Calculated properties

Calculations on Co on Si's site in monoclinic Cu2SiS3 (Cc) with the study of a defect in HSE06 (with r²SCAN's lattice and size correction) yield a defect acceptor charge transition level (CTL) relative to E_V from the HSE06 hybrid functional of 0.52 eV and a HSE06 energy separation between the deepest defect level and the nearest band edge of 1.00 eV.